Rb2PdGeO4 in P21, (001) surface
functional: r²SCAN
ionization potential: 3.5 eV

2H-LaBr₂(0001) surface
functional: r2SCAN+D4
ionization potential: 4.4 eV

In₂SnTe(110) surface in I4̄2d, tetragonal
functional: r²SCAN
ionization potential: 4.7 eV

UO₂(SO₄) in P1̄, triclinic, (100)-oriented surface
functional: r2SCAN+rVV10
ionization potential: 8.7 eV

GaSCl(0001) surface in P3̄m1, trigonal
functional: r2SCAN+rVV10
ionization potential: 8.0 eV

RbNaGe₂O₅(001) surface in P2₁, monoclinic
functional: r²SCAN
ionization potential: 4.5 eV

LiAgF₄(100) surface in I4/mcm, tetragonal
functional: r²SCAN
ionization potential: 9.2 eV

CaHfO₃(0001) surface in R3̄, rhombohedral
functional: r²SCAN
ionization potential: 4.3 eV

SC16 GaAs(100) surface
functional: r²SCAN
ionization potential: 5.0 eV
lab value: GaAs (F-43m): ionisation energy 5.23 eV ((100) face, c(4x4) reconstructed surface, UPS)

Y2BeTe4 in Pnma, (101) surface
functional: r2SCAN+rVV10
ionization potential: 5.5 eV

Ca₃Sn₂GeTe₆(011̄4) surface in P3̄m1, trigonal
functional: r2SCAN+rVV10
ionization potential: 4.4 eV

AgGa(CO₃)₂(0001) surface in R3̄, rhombohedral
functional: r2SCAN+rVV10
ionization potential: 4.9 eV

Ca₃CdO₄(100) surface in I4/mmm, tetragonal
functional: r²SCAN
ionization potential: 4.2 eV

CsTaWN₄(112̄0) surface in P6₃, hexagonal
functional: r2SCAN+rVV10
ionization potential: 4.8 eV

CdSb₂O₆(100) surface in P4₂/mnm, tetragonal
functional: r²SCAN
ionization potential: 8.3 eV

Cs₃WAsSe₃(010) surface in Pnma, orthorhombic
functional: r²SCAN
ionization potential: 3.4 eV